First-principles data

According to rev-vdW-DF2, a 2D sheet of ZrSnS4 in Pmn21 (1 layer) (remark: doubtful: the gap is so narrow that the bands may be inverted) has an electron effective mass m* of 0.37 m_0.
At the r2SCAN meta-GGA level, AlGeTe3 in P-31m shows an electron effective mass m* of 0.30 m_0.
At the HSE06 hybrid DFT level, MgV2O5 in Cmcm shows an electron effective mass m* of 2.30 m_0.
At the r2SCAN meta-GGA level, BaSiTe3 in P-1 shows an electron effective mass m* of 0.70 m_0.
At the HLE17 level, Mg6SSe5 in P31m shows an electron effective mass m* of 0.27 m_0.
According to rVV10, a 2D sheet of MgSn2O3 in Pmmn (1 layer) has an electron effective mass m* of 0.76 m_0.
At the r2SCAN+D3(BJ) level, Ca6SO2Cl6 in P-31m shows an electron effective mass m* of 0.83 m_0.
At the SCAN level, Pd2SiGeSe6 in Cm shows an electron effective mass m* of 0.36 m_0.